With DFT-PBE, we obtain for DyCr2Mn4Ge6 (Cmm2) a ΔH_f of -0.26 eV/atom.